{"compound": "carbon ingress at the stepped (211) face of iridium", "system": "1.4 C atoms/nm², from its most stable site up to 2.15 Å deep to that 2.15 to 4.3 Å deep", "method": "r²SCAN+rVV10 + harmonic transition-state theory on rescaled rev-vdW-DF2 geometries and vibrations", "decadic logarithm of the 200 °C rate coefficient in s⁻¹": -16.5, "decadic logarithm of the 300 °C rate coefficient in s⁻¹": -11.4, "decadic logarithm of the 400 °C rate coefficient in s⁻¹": -7.8}
{"compound": "a-Si3N4 (F: 4.3 nm⁻², NH: 4.3 nm⁻²)", "system": "Mo(CO)6 adsorbed, 1.16 nm² cell", "method": "r²SCAN+rVV10", "remark": "one patch of a glass that a learned potential made; the slab has a lower form", "closest O···H contact, O of the molecule to H of the surface [Å]": 2.29, "Bader net charge of the adsorbate [e]": -0.01}
{"compound": "SiF3-NHSiH3 + H3O⁺ acid hydrolysis reaction in water (Si–N cleavage, silicon nitride cluster model)", "system": "3 further explicit waters, etchant at 1 mol/L, associative path", "method": "ωB97M-V/SMD//B3LYP-D4", "remark": "this method missed its lab check; a structure keeps a stray imaginary mode; probably too high, as the hydronium must stay beside the bond", "electronic energy change on forming the second intermediate (an adduct) from the isolated reactants [kJ/mol]": -69.9}
{"compound": "bare, distorted (100) surface of cubic TaN", "system": "surface Ta atom (bonded to 4 N, and to N of the adsorbate; 0.6 Å below the adsorbate-free surface's top heavy atom) beside reacted trisilylamine (split into SiH2 (on N and Ta), 3 × H (on Ta) and H4NSi2 (on N and Ta)), coverage 0.65 per nm²", "method": "r²SCAN+rVV10", "remark": "the thin slab distorts; the surface is metastable, as it has a lower form; other products may be lower", "shortest Ta–N bond [Å]": 2.15, "longest Ta-N bond distance [Å]": 2.43, "d(Ta–N_ads) [Å]": 2.13}
{"compound": "an isolated pair of neutral B and Ge atoms", "system": "lowest electronic state found, relative to the separate atoms", "method": "scalar-relativistic MP2", "remark": "not checked against measurements", "interatomic potential at 1.4 Å [eV]": 2.902, "interatomic potential at 1.5 Å [eV]": 0.482, "interatomic potential at 1.6 Å [eV]": -1.199}
{"compound": "the reaction SiH3SiH2* → SiH3* + SiH2* on Si-terminated MnP-type RhSi(011) (axes b < a < c)", "method": "rev-vdW-DF2", "remark": "this method missed its lab check; an adsorbate has partly split; the saddle has no imaginary mode on a rigid slab; the saddle is mainly another motion than the bond's breaking", "barrier height from the adsorbed reactant to the transition state [eV]": 0.46}
{"compound": "dissociation of adsorbed SiO into adsorbed O and adsorbed Si on the Si-terminated NiSi2(111) surface", "method": "optB88-vdW//rev-vdW-DF2", "remark": "the same calculation in rev-vdW-DF2 missed its lab check", "barrier height from the adsorbed reactant to the transition state [eV]": 1.55, "energy of the activated complex relative to the reactant in the gas phase [eV]": -0.99}
{"compound": "aqueous cleavage of the Hf-O bond of Hf(OH)3-OTi(OH)3 (a cluster model of doped or mixed HfO2) by water", "system": "3 further explicit waters, in pure water, hydrolysis", "method": "ωB97M-V/C-PCM//B3LYP-D4", "remark": "this method missed its lab check; the metal has fewer neighbors than in many solids, so may react far more easily than its film; the metal may hold too few waters; ωB97M-V's barriers on metals are below measured ones; forms with a further bridge, which can be much lower, were left out", "Gibbs free energy barrier at 25 °C (largest rise from the reactants or any preceding minimum) [kJ/mol]": 92.3, "common logarithm of the transition-state theory (TST) rate per bond per second in pure water at 25 °C": -3.4}
{"compound": "Ru(0001) clean surface", "system": "reaction Cu(acac)2 → Cu(acac)* + acac* (dissociative adsorption), 1.01 nm² cell", "method": "r²SCAN+rVV10", "remark": "not checked against measurements", "reaction energy ΔE, separated reactants → product [eV]": -3.59}
{"compound": "conversion of SiF3(Si(SiH3)3) and H2O into SiF3(OH) and SiH(SiH3)3 in water", "system": "undissociated molecules at 1 mol/L in pure water, no explicit solvent", "method": "r²SCAN-D4/SMD//B3LYP-D4", "remark": "checked against only a few measurements", "Gibbs free energy change for the reaction at 25 °C [kJ/mol]": -104.4}
{"compound": "(100) facet of Ni", "method": "RPBE", "work function [eV]": 4.72}
{"compound": "Ga_Hf point defect close to the interface of amorphous HfO2 on amorphous InGaZn4O7", "system": "0.7 Å into the amorphous HfO2 from interface 1, at a site bonded to 5 O", "method": "DFT-HSE06", "remark": "one site in one model", "net spin magnetic moment in charge state -1 [μB]": 0.00, "nearest-neighbour distance of the Ga atom (Ga–O), q = -1 [Å]": 1.836, "intrinsic atomic orbital charge, Ga atom, q = -1 [e]": 0.99}
{"compound": "the reaction cyclo[CCCH2CHCHCHCH2CH]* → cyclo[CCCH2CHCHCCH2CH]* + H* on Rh(111)", "method": "harmonic transition-state theory on RPBE//rev-vdW-DF2", "200 °C forward rate constant, log10(k/s⁻¹)": 6.0, "300 °C forward rate constant, log10(k/s⁻¹)": 7.2, "400 °C forward rate constant, log10(k/s⁻¹)": 8.1, "log10(k_rev/s⁻¹) at 300 °C, per site at unit coverages": 7.2}
{"compound": "polar orthorhombic (Pca21) Hf0.5Zr0.5O2 with Ga on 12.5% of the cation sites and Nb on 12.5% of the cation sites", "system": "stress-free, one quasi-random Hf12Zr12Ga4Nb4O64 cell", "method": "DFT-r2SCAN", "remark": "the polar phase is strongly distorted", "εr^S (static, mean)": 35.5, "static dielectric constant along the long a axis at fixed strain": 19.1, "strain-clamped static dielectric constant εbb": 37.5, "low-frequency dielectric constant along [001], the polar axis, at constant strain": 49.9}
{"compound": "amorphous SiOCN with 11% H (modelled as Si40O40N18C10H14)", "system": "reaction Si-C + HF → Si-F + H-C of one molecule with one Si-C bond, at one 1.88 Å bond picked as typical, with the attacked Si bonded to 2 O, 1 N and 1 C, and the leaving C to 2 H and 2 Si at angles of 106°, 106° and 129° to the bond", "method": "PBE0-D3(BJ) on r²SCAN+rVV10 geometries", "remark": "barely checked against measurements; the glass is a bond-switching model; probably about 0.2 eV too low, to judge by coupled cluster on molecules", "ETS (vs. free gas + empty glass) [eV]": 1.68, "barrier height from the molecule's lowest-energy configuration adjacent to the bond [eV]": 1.98}
{"compound": "germanium monolayer on silicon (001)-(2×1), hydrogen-passivated away from the reaction site", "system": "reaction Cl* + H* → HCl(g) (recombinative desorption) at the two atoms of one dimer (Ge-Cl and Ge-H), 2.36 nm² cell", "method": "r²SCAN+rVV10", "remark": "not checked against measurements", "reaction energy ΔEr to the isolated products [eV]": 2.20, "reaction energy to the adsorbed products, before desorption [eV]": 1.86, "E_des of the gaseous product [eV]": 0.34}
{"compound": "amorphous multicomponent oxide with In, Ga and Zn cations in a mole ratio of 10:1:1", "system": "In atom (neighbours O at 2.13, 2.16, 2.23, 2.23 and 2.51 Å; H at 1.85 Å; nearest metal In at 3.27 Å; 1.85 Å from the defect) at an O vacancy holding one H (charge -1; as H on metal; the missing O was bonded to 3 In; nearest metals In at 2.1 Å, In at 2.1 Å, In at 3.1 Å, In at 3.6 Å and Ga at 3.7 Å)", "method": "HSE06 ΔSCF on r²SCAN geometries", "remark": "not checked against measurements; a learned potential made the glass; it may ionize in a larger cell; metals trap two of the electrons, and in HSE06 such forms are almost never as stable as charge +1; includes a lasting rearrangement of the glass; without the cell's charged background, about 0.2 eV higher per unit of positive charge", "XPS chemical shift ΔEb of the In 3d level relative to its mean in the defect-free film [eV]": -0.03}
{"compound": "anatase TiO2 with 4 In for Ti and 4 Ta for Ti in 8 formula units", "system": "lowest arrangement found, stress-free", "method": "r²SCAN+rVV10", "remark": "this method missed its lab check; these methods wrongly put other TiO2 phases below rutile", "energy relative to rutile [meV per formula unit]": 84.7}
{"compound": "isolated neutral Si–K diatomic system", "system": "lowest electronic state found, relative to the separate atoms", "method": "scalar-relativistic LDA", "remark": "not checked against measurements", "interatomic potential at 0.45 Å [eV]": 877.6, "interatomic potential at 0.5 Å [eV]": 651.8, "interatomic potential at 0.6 Å [eV]": 387.4, "interatomic potential at 0.7 Å [eV]": 250.5, "interatomic potential at 0.8 Å [eV]": 172.0, "interatomic potential at 0.9 Å [eV]": 119.2}
{"compound": "amorphous SiO2 with 4.1 OH per nm²", "system": "reaction O-H* + O-Zr(NMe2)3* → (O)2Zr(NMe2)2* + HNMe2 (later ligand exchange; following O-H* + Zr(NMe2)4 → O-Zr(NMe2)3* + HNMe2; the grafted Zr is bonded to one O of the surface), 1.45 nm² cell", "method": "r²SCAN+rVV10", "remark": "one patch of a glass that a learned potential made", "transition-state Bader charge of the reacting O atom [e]": -1.53, "transition-state Bader charge of the reacting H atom [e]": 0.60, "transition-state Bader charge of the reacting Zr atom [e]": 2.42, "transition-state Bader charge of the reacting N atom [e]": -1.25}
{"compound": "the gas-phase dissociative ionization e⁻ + SiEt → Si + C2H5⁺ + 2 e⁻", "method": "B2GP-PLYP-D3(BJ)//ωB97X-D3(BJ)", "remark": "not checked against measurements", "minimum energy thermochemically required for the reaction at 0 K [eV]": 10.82}
{"compound": "low-density amorphous InGaZnO4 (5.24 g/cm³)", "system": "In atom (bonded to 5 O; 2.60 Å from the defect) at interstitial H (charge -1; as a hydroxyl; nearest metals Ga at 2.5 Å, In at 2.6 Å, Zn at 2.8 Å, In at 3.0 Å and In at 3.1 Å)", "method": "HSE06 on r²SCAN geometries", "remark": "such values missed their lab check, which had only other elements; a learned potential made the glass; metals trap two of the electrons, and in HSE06 such forms are almost never as stable as charge +1", "nuclear quadrupole interaction constant C_Q(¹¹⁵In) [MHz]": -388}
{"compound": "the aqueous conversion of [PbF(OH)(H2O)2] (seesaw, singlet) to [PbF(OH)(H2O)] (trigonal pyramidal, singlet)", "system": "balanced by liquid water", "method": "r²SCAN-D4/SMD//B3LYP-D4 with no outer waters", "remark": "not checked against measurements", "ΔG°(25 °C) [kJ/mol]": -3.7}
{"compound": "amorphous Al2O3 surface bearing 7.2 OH groups per nm²", "system": "reaction RuCpEt(CO)2 → Ru(C5H5)Et(CO)* + CO (RuCpEt(CO)2 = dicarbonyl(cyclopentadienyl)(ethyl)ruthenium), 1.11 nm² cell", "method": "rev-vdW-DF2//r²SCAN+rVV10", "remark": "r2SCAN+rVV10 missed its lab check on barriers; one patch of a glass that a learned potential made; the slab has a lower form", "ETS relative to the separated reactants [eV]": 1.30}
{"compound": "isolated neutral In–Xe diatomic system", "system": "lowest electronic state found, positive if the Xe end is positive", "method": "scalar-relativistic r²SCAN", "dipole moment μ at an interatomic distance of 1.4 Å [D]": 4.48, "dipole moment μ at an interatomic distance of 1.5 Å [D]": 4.70, "dipole moment μ at an interatomic distance of 1.6 Å [D]": 4.85, "dipole moment μ at an interatomic distance of 1.8 Å [D]": 4.93, "dipole moment μ at an interatomic distance of 2 Å [D]": 4.70, "dipole moment μ at an interatomic distance of 2.2 Å [D]": 4.22}
{"compound": "gaseous chd", "system": "name: 1,3-cyclohexadiene", "method": "ωB97X-D3(BJ)", "min. signed Hirshfeld charge on one CH unit [e]": -0.02, "most positive Hirshfeld fragment charge of any CH unit [e]": 0.00, "Hirshfeld charge on each CH2 group [e]": 0.02}
{"compound": "Mo(110), with half a layer of O in threefold hollows (2×1)", "system": "C atom (in C6H13S; bonded to 2 H, C and S) of reacted HexSH (split into C6H13S (on Mo) and H (on Mo)), coverage 0.89 per nm²", "method": "r²SCAN on r²SCAN+rVV10 geometries", "remark": "other products may be lower", "ground-state Bader charge of C [e]": -0.13, "net Bader charge of the core-ionized carbon atom, core-hole charge included [e]": -1.07, "adsorbate's uptake of Bader electrons in response to core ionisation (overstates the charge transfer)": 0.68}
{"compound": "amorphous multicomponent oxide with In, Ga and Zn cations in a mole ratio of 3:1:2", "system": "Zn atom (bonded to 4 O; to 5 O without the defect; 3.76 Å from the defect) at an O vacancy (charge 0; the missing O was bonded to 2 In, 1 Ga and 1 Zn; nearest metals Ga at 1.5 Å, In at 1.9 Å, Zn at 2.0 Å, In at 2.6 Å and Ga at 3.0 Å)", "method": "DFT-r2SCAN", "remark": "not checked against measurements; a learned potential made the glass; with the core hole its sign may differ", "initial-state Zn 1s core-level shift (CLS) from the mean Zn binding energy in the defect-free film [eV]": 0.04, "ΔEB(Zn 1s, initial state) with respect to the same site in the defect-free cell [eV]": -0.08}
{"compound": "the asymmetric 60° grain boundary (-9 3 4)/(-5 -1 20) in C11b WSi2", "method": "PBEsol + Landauer transport", "remark": "the same calculation in r2SCAN missed its lab check on pure metals' clean boundaries; a form of nearly equal energy has another resistance; sensitive to the cell, as the crystal has few channels", "area-normalized resistance [fΩ m²]": 14.2, "electron reflection coefficient R (mean), (-9 3 4) side incidence [%]": 66.0, "electron reflection coefficient R (mean), (-5 -1 20) side incidence [%]": 71.6, "areal Landauer conductance [×10¹⁵ S/m²]": 0.04858}
{"compound": "isolated Cu adatom on a pseudomorphic Au monolayer on W(110)", "method": "transition-state theory on r²SCAN+rVV10", "remark": "not checked against measurements; the added element's arrangement is assumed; the prefactor is assumed, and may be tenfold off", "atomic exchange rate per path, adatom with surface atom, at 25 °C [s⁻¹]": 21, "atomic exchange rate per path, adatom with surface atom, at 100 °C [s⁻¹]": 3400, "atomic exchange rate per path, adatom with surface atom, at 250 °C [s⁻¹]": 1.1e+06, "atomic exchange rate per path, adatom with surface atom, at 400 °C [s⁻¹]": 2.9e+07}
{"compound": "N2O on the 2×1 reconstructed Si(100) surface terminated by one F per dimer atom", "system": "coverage 0.85 per nm², intact", "method": "HSE06-D3//r²SCAN+rVV10", "remark": "not checked against measurements; at best metastable, as a reacted form is lower in r2SCAN+rVV10", "electronic adsorption energy ΔE_ads, exothermic negative [eV]": -0.33}
{"compound": "hexagonal La2O3", "system": "Pd_La defect", "method": "DFT-r2SCAN", "nearest-neighbour Pd–O distance, charge state -3 [Å]": 2.06, "off-center displacement of Pd (charge state -3) [Å]": 1.19}